Simulation summary

[r2SCAN] GaPd3Ba4 (space group Pmm2): small-sphere absorption in water over the 400–700 nm range = 22 μm²/μm³, small-sphere absorption in water over the 700–1350 nm range = 8.0 μm²/μm³
[r2SCAN] Zn6Au2Ba (space group P4/mmm): per-atom electron population of the occupied Ba(5p) states = 6.0, mean energy of the filled barium 5p states measured from the Fermi level = -13.37 eV, per-atom electron population of the occupied Au(5d) states = 9.8, mean energy of the filled gold 5d states measured from the Fermi level = -4.79 eV, per-atom electron population of the occupied Zn(3d) states = 10, mean energy of the filled zinc 3d states measured from the Fermi level = -7.73 eV
[r2SCAN] CoW4Hf9 (space group P63/mmc): principal EFG component Vzz at the Co site = 9.59 ×10²¹ V/m², Co quadrupolar asymmetry parameter ηQ = 0.00, abs(CQ) for Co = 97.4 MHz, highest NQR transition frequency for Co = 20.9 MHz
[HSE06] At2Cl (space group C2): computed smallest valence-to-conduction band separation at the same k-point = 2.21 eV, computed energy gap including spin-orbit interaction = 1.14 eV, computed direct band gap with SOC = 1.43 eV
[r2SCAN+U] Ga2FeF9 (space group P-3m1): magnetization M = 0.0 Bohr magnetons per atom
[r2SCAN+U] ZnFe4F12 (space group C2/m): B0 = 68 GPa
[r2SCAN] Sc3YS4 (space group Cmmm): ρλ along the worst axis = 10.5 ×10⁻¹⁶ Ω m²
[r2SCAN] RuSc2Ge (space group P4/mmm): colour parameter L* = 78, a* = 1, b* value = 4, CIELAB chroma C* = 5
[r2SCAN] MnCuGa (space group P63/mmc): reflectance dip wavelength = 510 nm, R at the reflectance dip = 50 %
[r2SCAN+rVV10] FrICl6 (space group R-3m): principal EFG component Vzz at the Cl site = 25.2 ×10²¹ V/m², Cl quadrupolar asymmetry parameter ηQ = 0.10, abs(CQ) for Cl = 49.8 MHz, highest NQR transition frequency for Cl = 25.0 MHz
[r2SCAN+U+rVV10] V3ICl7 (space group P3m1): density of states at the Fermi energy = 0.31 per eV per atom
[r2SCAN] Mg3Ca4 (space group P6/mmm): small-sphere absorption in water over the 400–700 nm range = 62 μm²/μm³, small-sphere absorption in water over the 700–1350 nm range = 2.5 μm²/μm³
[r2SCAN] KBOF2 (space group P21/c): average Bader charge of K = 0.91 e, average Bader charge of B = 2.47 e, average Bader charge of O = -1.64 e, average Bader charge of F = -0.87 e
[r2SCAN] BiSnPd5 (space group P4/mmm): interband ε2 at 0.5 eV = 82, interband ε2 at 0.75 eV = 54, interband ε2 at 1 eV = 38, interband ε2 at 1.25 eV = 31, interband ε2 at 1.5 eV = 31, interband ε2 at 2 eV = 20
[r2SCAN] GaAuV (space group P4/nmm): ħω_p (intraband, unscreened) = 3.70 eV, minimum principal-axis bare plasma energy ħω_p,min = 1.35 eV, lowest plasmon energy = 13.45 eV, solar absorptivity of the opaque material = 44 %, luminous transmittance of a 10 nm thick film = 17 %, hyperbolic bandwidth = 0.07 eV
[r2SCAN] Al2CuLa8 (space group C2/m): per-atom electron population of the occupied Al(3p) states = 2.1, mean energy of the filled aluminum 3p states measured from the Fermi level = -1.39 eV
[r2SCAN] AlIn2Pt2PdHf3 (space group Amm2): real relative permittivity (n² − k²) at 633 nm = 11, ε2 at 633 nm = 27
[r2SCAN+rVV10] K2CdSbS4H (space group P-1): electron effective mass = 1.30 m₀
[r2SCAN] Sn2Sr (space group P-3m1): real relative permittivity (n² − k²) at 633 nm = 20, ε2 at 633 nm = 20
[r2SCAN] YRh2Pt (space group R-3m): principal EFG component Vzz at the Rh site = -4.01 ×10²¹ V/m², Rh quadrupolar asymmetry parameter ηQ = 0.63
[r2SCAN] Mn6Co5Rh (space group Immm): ρλ along the worst axis = 9.88 ×10⁻¹⁶ Ω m², spin polarisation of the current = 68 %
[r2SCAN] Zr4SiSb7 (space group Pm), Sb-121 Moessbauer spectrometry: mean isomer shift δ with respect to InSb = 0.19 mm/s
[r2SCAN] Pd5LaP2 (space group Immm): density of states at the Fermi energy = 0.48 per eV per atom
[r2SCAN+U] Ba3YTi2O8 (space group P-1): per-atom electron population of the occupied Ba(5p) states = 5.9, centre of gravity of the occupied Ba 5p states with respect to the top of the valence band = -13.48 eV, per-atom electron population of the occupied Y(4d) states = 1.2, centre of gravity of the occupied Y 4d states with respect to the top of the valence band = -5.18 eV, per-atom electron population of the occupied Ti(3d) states = 2.1, centre of gravity of the occupied Ti 3d states with respect to the top of the valence band = -4.84 eV